DFT results

We ran PBEsol on Hf2IrCo3 [R-3m] (remark: doubtful: it relaxed to a cell whose proportions differ from the given one's by over 8%) and found that its formation energy from the elements is -0.52 eV per atom.
When As1 Ca1 N1 Pt1 [P4/nmm] is calculated with HSE06 (remark: without LO-TO splitting), the highest optical phonon frequency at Γ is 853 cm⁻¹.
We ran PET-OMat-S (machine-learned potential) on Al4 N3 P1 [P-43m] (remark: without LO-TO splitting) and found that its highest optical phonon frequency at Γ is 560 cm⁻¹.
We ran LDA on Mg2SbN [R-3m] (on the lattice of Mg2BiN) and found that its DOS within ~0.2 eV of E_F is 0.139 states/eV per atom.
We ran PBEsol on Cd1 Pb2 S1 Te2 [P-3m1] (remark: without LO-TO splitting) and found that its highest optical phonon frequency at Γ is 186 cm⁻¹.
We ran TASK on Cd1 Li1 P1 [R-3m] and found that its hole conductivity effective mass (directional harmonic mean) is 0.318 m_0.
When Ca1 O4 Ru1 [I41/a] is calculated with PBEsol, the largest on-site spin moment is 0.796 Bohr magnetons.
We ran SevenNet-0 (machine-learned potential) on IrPdO4 [Cmmm] and found that its formation energy from the elements is -0.60 eV per atom.
We ran LDA on Hg2 Se1 Te3 Zn2 [P3m1] and found that its formation energy from the elements is -0.28 eV per atom.
When Al2 As1 In1 P2 [I-4m2] (under uniaxial strain of -3.6% in the [110] direction) is calculated with PET-OMAD-S (machine-learned potential), the mean κ_lat (T = 300 K) is 23.43 W/m-K, the κ_L perpendicular to c at 300 K is 26.70 W/m-K and the lattice thermal conductivity (κ_xx + κ_yy + κ_zz)/3 at 300 K with one isotope per element is 23.48 W/m-K.
When Ba1 Cl6 Na2 Sn1 [R3] (with the lattice vectors of Na2SrSnCl6) is calculated with r²SCAN, the calculated VBM–CBM gap is 4.12 eV.
We ran PBEsol on L10 FePt (under an applied pressure of 3 GPa) (remark: without LO-TO splitting) and found that its highest optical phonon frequency at Γ is 247 cm⁻¹.
When Cd2 Te7 Zn5 [R3m] is calculated with r²SCAN (remark: without LO-TO splitting), the highest optical phonon frequency at Γ is 196 cm⁻¹.
When Bi2Ti4O11 [C2/m] (+2% biaxial strain in the (001) plane) is calculated with PBEsol, the wavenumber of the lowest-lying optical phonon at the Brillouin zone centre (negative if imaginary) is -49.80 cm⁻¹.
When Al3 As2 N1 [I-4m2] (+1.5% (001) biaxial strain) is calculated with TASK, the calculated VBM–CBM gap is 1.51 eV.
When Au2 Cr1 Pd1 [P4/mmm] is calculated with PBEsol, the magnetic moment per atom is 1.03 μB per atom.